Computed values

SmNi4Si in Cmmm by DFT (r2SCAN) => mean Bader charge (Sm) 1.54 e, mean Bader charge (Ni) -0.40 e, mean Bader charge (Si) 0.05 e
manganese iron silicide MnFeSi4 in P4/mmm, No. 123 by DFT (r2SCAN) => mean Bader charge (Mn) -0.14 e, mean Bader charge (Fe) -0.52 e, mean Bader charge (Si) 0.17 e
intermetallic Cr2Ru3Ir3 in Pm, No. 6 by DFT (r2SCAN) => mean Bader charge (Cr) 1.01 e, mean Bader charge (Ru) -0.05 e, mean Bader charge (Ir) -0.62 e
intermetallic YbAgBi in P63mc, No. 186 by r2SCAN+rVV10 => mean Bader charge (Yb) 1.34 e, mean Bader charge (Ag) -0.47 e, mean Bader charge (Bi) -0.87 e
Ba8IrCu2 in C2/m by r2SCAN+rVV10 => mean Bader charge (Ba) 0.58 e, mean Bader charge (Ir) -2.09 e, mean Bader charge (Cu) -1.26 e
SrMgCuSn2 in I-4m2 by DFT (r2SCAN) => mean Bader charge (Sr) 1.39 e, mean Bader charge (Mg) 1.51 e, mean Bader charge (Cu) -0.34 e, mean Bader charge (Sn) -1.28 e
magnesium gold antimonide MgAuSb in F-43m, No. 216 by DFT (r2SCAN) => mean Bader charge (Mg) 1.64 e, mean Bader charge (Au) -1.43 e, mean Bader charge (Sb) -0.21 e
thallium silver mercury chloride TlAgHg2Cl8 in P-1, No. 2 by r2SCAN+rVV10 => mean Bader charge (Tl) 1.38 e, mean Bader charge (Ag) 0.65 e, mean Bader charge (Hg) 0.93 e, mean Bader charge (Cl) -0.49 e